Simulation summary

r²SCAN+rVV10//rev-vdW-DF2 gives the cyclic adsorbate cyclo[CH<sub>2</sub>CH<sub>2</sub>CH<sub>2</sub>CH<sub>2</sub>CHCH] on a Ru(0001) slab (remark: the same calculation in rev-vdW-DF2 missed its lab check on binding energies) an adsorption Gibbs free energy ΔG<sub>ads</sub>(T, p) at T = 200 °C and p = 10 Pa, harmonic approximation of -0.56 eV, an adsorption Gibbs free energy ΔG<sub>ads</sub>(T, p) at T = 300 °C and p = 10 Pa, harmonic approximation of -0.29 eV and an adsorption Gibbs free energy ΔG<sub>ads</sub>(T, p) at T = 400 °C and p = 10 Pa, harmonic approximation of -0.03 eV.
RPBE//rev-vdW-DF2 predicts that CH<sub>2</sub>NH(ads) on Mo(321) (remark: the same calculation in rev-vdW-DF2 missed its lab check on binding energies) has an adsorption Gibbs free energy ΔG<sub>ads</sub>(T, p) at T = 200 °C and p = 10 Pa, harmonic approximation of -0.57 eV, an adsorption Gibbs free energy ΔG<sub>ads</sub>(T, p) at T = 300 °C and p = 10 Pa, harmonic approximation of -0.30 eV and an adsorption Gibbs free energy ΔG<sub>ads</sub>(T, p) at T = 400 °C and p = 10 Pa, harmonic approximation of -0.03 eV.
optB88-vdW//rev-vdW-DF2 gives adsorbed CH<sub>3</sub> on Si-terminated C54-TiSi<sub>2</sub>(111) (remark: the same calculation in rev-vdW-DF2 missed its lab check on binding energies) an adsorption Gibbs free energy ΔG<sub>ads</sub>(T, p) at T = 200 °C and p = 10 Pa, harmonic approximation of -0.86 eV, an adsorption Gibbs free energy ΔG<sub>ads</sub>(T, p) at T = 300 °C and p = 10 Pa, harmonic approximation of -0.62 eV and an adsorption Gibbs free energy ΔG<sub>ads</sub>(T, p) at T = 400 °C and p = 10 Pa, harmonic approximation of -0.38 eV.
optB88-vdW//rev-vdW-DF2 predicts that (CH<sub>3</sub>)<sub>3</sub>CNH<sub>2</sub> adsorbed on the Al-terminated Al<sub>3</sub>Ta(110) surface (remark: the same calculation in rev-vdW-DF2 missed its lab check on binding energies) has an adsorption Gibbs free energy ΔG<sub>ads</sub>(T, p) at T = 200 °C and p = 10 Pa, harmonic approximation of 0.10 eV, an adsorption Gibbs free energy ΔG<sub>ads</sub>(T, p) at T = 300 °C and p = 10 Pa, harmonic approximation of 0.37 eV and an adsorption Gibbs free energy ΔG<sub>ads</sub>(T, p) at T = 400 °C and p = 10 Pa, harmonic approximation of 0.62 eV.
rev-vdW-DF2 gives CH<sub>2</sub>CHI(ads) on Rh(111) (remark: this method missed its lab check on binding energies; some starts fell apart, so it may be short-lived) an adsorption Gibbs free energy ΔG<sub>ads</sub>(T, p) at T = 200 °C and p = 10 Pa, harmonic approximation of -0.82 eV, an adsorption Gibbs free energy ΔG<sub>ads</sub>(T, p) at T = 300 °C and p = 10 Pa, harmonic approximation of -0.56 eV and an adsorption Gibbs free energy ΔG<sub>ads</sub>(T, p) at T = 400 °C and p = 10 Pa, harmonic approximation of -0.30 eV.
optB88-vdW//rev-vdW-DF2 predicts that MoCl<sub>5</sub>(ads) on hex. MoSi<sub>2</sub>(10-11) (Si-term.) (remark: the same calculation in rev-vdW-DF2 missed its lab check on binding energies; the surface itself rearranges) has an adsorption Gibbs free energy ΔG<sub>ads</sub>(T, p) at T = 200 °C and p = 10 Pa, harmonic approximation of -1.48 eV, an adsorption Gibbs free energy ΔG<sub>ads</sub>(T, p) at T = 300 °C and p = 10 Pa, harmonic approximation of -1.18 eV and an adsorption Gibbs free energy ΔG<sub>ads</sub>(T, p) at T = 400 °C and p = 10 Pa, harmonic approximation of -0.88 eV.
rev-vdW-DF2 predicts that Al(C<sub>2</sub>H<sub>5</sub>)<sub>2</sub>(acetylacetonate) adsorbed on Al/Rh-terminated RhAl(110) (acac: acetylacetonate) (remark: this method missed its lab check on binding energies) has an adsorption Gibbs free energy ΔG<sub>ads</sub>(T, p) at T = 200 °C and p = 10 Pa, harmonic approximation of -0.03 eV, an adsorption Gibbs free energy ΔG<sub>ads</sub>(T, p) at T = 300 °C and p = 10 Pa, harmonic approximation of 0.33 eV and an adsorption Gibbs free energy ΔG<sub>ads</sub>(T, p) at T = 400 °C and p = 10 Pa, harmonic approximation of 0.67 eV.
rev-vdW-DF2 predicts that molecularly adsorbed 1,3-cyclopentadiene on Ir(111) (remark: this method missed its lab check on binding energies) has an adsorption Gibbs free energy ΔG<sub>ads</sub>(T, p) at T = 200 °C and p = 10 Pa, harmonic approximation of -1.04 eV, an adsorption Gibbs free energy ΔG<sub>ads</sub>(T, p) at T = 300 °C and p = 10 Pa, harmonic approximation of -0.75 eV and an adsorption Gibbs free energy ΔG<sub>ads</sub>(T, p) at T = 400 °C and p = 10 Pa, harmonic approximation of -0.46 eV.
optB88-vdW//rev-vdW-DF2 predicts that AlCp adsorbed on Al-terminated θ-CuAl2(001) (remark: the same calculation in rev-vdW-DF2 missed its lab check on binding energies) has an adsorption Gibbs free energy ΔG<sub>ads</sub>(T, p) at T = 200 °C and p = 10 Pa, harmonic approximation of -0.09 eV, an adsorption Gibbs free energy ΔG<sub>ads</sub>(T, p) at T = 300 °C and p = 10 Pa, harmonic approximation of 0.15 eV and an adsorption Gibbs free energy ΔG<sub>ads</sub>(T, p) at T = 400 °C and p = 10 Pa, harmonic approximation of 0.38 eV.
optB88-vdW//rev-vdW-DF2 gives NiCp(NO) adsorbed on Ni/Si-terminated NiSi(010) (axes b < a < c) (remark: the same calculation in rev-vdW-DF2 missed its lab check on binding energies) an adsorption Gibbs free energy ΔG<sub>ads</sub>(T, p) at T = 200 °C and p = 10 Pa, harmonic approximation of -1.61 eV, an adsorption Gibbs free energy ΔG<sub>ads</sub>(T, p) at T = 300 °C and p = 10 Pa, harmonic approximation of -1.34 eV and an adsorption Gibbs free energy ΔG<sub>ads</sub>(T, p) at T = 400 °C and p = 10 Pa, harmonic approximation of -1.07 eV.